DFT results

## Ag5PS4 in Cmc2_1
SevenNet-0 (machine-learned potential) results
Debye temperature from elastic wave velocities: 141.3 K

## ordered In0.4Ga0.4Al0.2As in Cm
PET-OMat-S (machine-learned potential) results
Debye temperature from elastic wave velocities: 284.4 K

## MoTaN2 in P3m1
DFT-PBEsol results
Debye temperature from elastic wave velocities: 334.1 K

## Mg3ZnTeSe3 in Imma
PET-OMAD-S (machine-learned potential) results
Debye temperature from elastic wave velocities: 315.6 K

## YInScAlN4 in P2/m
DFT-PBE results
Debye temperature from elastic wave velocities: 602.1 K

## ordered In0.8Ga0.2P0.8As0.2 in Cm
PET-OMat-S+D3(BJ) (machine-learned potential) results
Debye temperature from elastic wave velocities: 293.2 K

## Al8PbIn3 in P-3m1
MACE-MPA-0 (machine-learned potential) results
remark: doubtful: it relaxed to a cell whose proportions differ from the given one's by over 8%
Debye temperature from elastic wave velocities: 171.1 K

## Pt4Pd2Ge3 in Amm2
PET-OMat-S (machine-learned potential) results
Debye temperature from elastic wave velocities: 204.4 K

## PtIrSi2 in Pmn2_1
DFT (LDA) results
Debye temperature from elastic wave velocities: 397.8 K

## ordered CdS0.4Se0.4Te0.2 in Imm2
DFT-PBEsol results
Debye temperature from elastic wave velocities: 189.3 K

## ordered Cd0.5Hg0.5Se in P-4m2
DFT-PBE results
Debye temperature from elastic wave velocities: 158.0 K

## ordered Ba0.5Sr0.5Hf0.5Ti0.5O3 in F-43m
DFT-PBE results
Debye temperature from elastic wave velocities: 534.6 K

## Ga2Pt3Pd3 in Fmmm
MACE-MPA-0 (machine-learned potential) results
Debye temperature from elastic wave velocities: 267.6 K

## Zr2TiSiO8 in C2/m
rigid-ion Morse (force field) results
Debye temperature from elastic wave velocities: 747.4 K

## PdIn2Cu3Ag3Co3 in P3m1
MACE-MPA-0 (machine-learned potential) results
Debye temperature from elastic wave velocities: 238.4 K

## ordered In0.5Al0.5P0.25As0.75 in Pmm2
PET-OMat-S (machine-learned potential) results
Debye temperature from elastic wave velocities: 306.4 K